Calculated properties

According to r²SCAN+rVV10, a-As-Ge-Se (30 at.% Ge and 30 at.% Se, balance As) (remark: a learned potential made the glass) has a harmonic heat capacity at 100 K of 0.220 J g⁻¹ K⁻¹, a harmonic heat capacity at 150 K of 0.269 J g⁻¹ K⁻¹, a harmonic heat capacity at 200 K of 0.292 J g⁻¹ K⁻¹, a harmonic heat capacity at 250 K of 0.305 J g⁻¹ K⁻¹, a harmonic heat capacity at 300 K of 0.312 J g⁻¹ K⁻¹ and a harmonic heat capacity at 400 K of 0.320 J g⁻¹ K⁻¹.

According to r²SCAN+rVV10, a-B0.68C0.32 (ρ = 1.972 g/cm³) (remark: a learned potential made the glass) has a harmonic heat capacity at 100 K of 0.182 J g⁻¹ K⁻¹, a harmonic heat capacity at 150 K of 0.401 J g⁻¹ K⁻¹, a harmonic heat capacity at 200 K of 0.642 J g⁻¹ K⁻¹, a harmonic heat capacity at 250 K of 0.870 J g⁻¹ K⁻¹, a harmonic heat capacity at 300 K of 1.07 J g⁻¹ K⁻¹ and a harmonic heat capacity at 400 K of 1.39 J g⁻¹ K⁻¹.